First-principles data

Task: estimate the DFT (r2SCAN) result for a Cu_Zn center in La₂Rh₃Zn [R3̄m] (site fraction 1/4).
Answer: cell length a 5.691 angstrom, c 12.05 angstrom, mean dopant–neighbour distance over the 6 closest atoms 2.593 angstrom and change in average atomic volume -0.730 %

Q: What does hybrid DFT (HSE06) give for a Nb_W center (7-fold site) in MoW₂O₈ [Amm2] (site fraction 1/6)?
A: The DOS within ~0.4 eV of EF is 0.118 states/eV per atom.

Q: What does DFT (r2SCAN) give for SrMg₄In₈ [C2/m]?
A: The cell length a is 11.99 angstrom, the unit cell dimension b is 10.23 angstrom and the c is 6.257 angstrom.

Task: estimate the r2SCAN+rVV10 result for a neutral V_Ni center (site 5 of 7) in Cr₂Ni₁₃ [P1̄] (nickel-rich, 30 atoms/cell) (remark: doubtful: it includes the strain energy of another functional's geometry).
Answer: formation energy 0.31 eV

Task: estimate the DFT-PBEsol result for a neutral V_Ba center (site 2 of 2) in Ba₃YHf₂O₉ [P3̄m1] (30 atoms per supercell).
Answer: DOS within ~0.4 eV of EF 0.874 states/eV per atom

Q: What does DFT-PBEsol give for a neutral V_Ge center (next to 2 Si and 2 Sn) in Sn₅Ge₂Si₅ [P1] (24-atom host supercell, chemical potentials taken from the elemental phases) (remark: doubtful)?
A: The formation energy is 1.52 eV.

Task: estimate the DFT (r2SCAN) result for a neutral V_B center in KB₂TaO₆ [Pmn2₁] (40-atom host supercell, chemical potentials taken from the elemental phases).
Answer: formation energy 9.32 eV

Task: estimate the hybrid DFT (HSE06) result for a neutral Oᵢ center in RuRh₄ [C2/m] (rhodium-rich, 30 atoms/cell) (remark: doubtful: it includes the strain energy of another functional's geometry).
Answer: formation energy 0.78 eV

Q: What does DFT (r2SCAN) give for AgAuCuSn [P21/m]?
A: The enthalpy of formation is 0.02 eV per atom.

Task: estimate the DFT-PBEsol result for Heusler MnFe2Al [Fm-3m] (remark: not the ground state).
Answer: volume 11.1 Å^3/atom

Task: estimate the rVV10 result for Sc₂PTe₂ [R3̄m].
Answer: single-crystal elastic constant C33 43.83 GPa, single-crystal elastic constant C44 16.25 GPa and νH 0.339

Q: What does MACE-MPA-0 (machine-learned potential) give for Ga substituting for Sn (site 1 of 2) in AuAg12Sn3 [Amm2] (1 in 6)?
A: The substitution energy is 0.02 eV.